First-principles data

crystal & symmetry & theory & average distance from Si to its 10 nearest neighbors [Å] & average distance from Ta to its 10 nearest neighbors [Å] \\
\hline
Ti4TaSiGe6 & P2 & DFT-PBEsol & 2.755 & 2.760 \\